hcp-Ru STGB (10-12)[1-210] with S solute (one solute per 0.69 nm² of boundary area) was studied in DFT (PBEsol) (remark: the same calculation in r2SCAN missed its lab check), where its minimum segregation energy over all sites, relative to a substitutional site in bulk Ru (negative if bound) equals -1.52 eV.